Calculated properties

r²SCAN run on AlCu3Se4 [I-42m] finished: density = 5.29 g/cm³, energy above competing phases = 2 meV/atom, cohesive energy = 3.66 eV/atom, states at Fermi level = 0.75 per eV per atom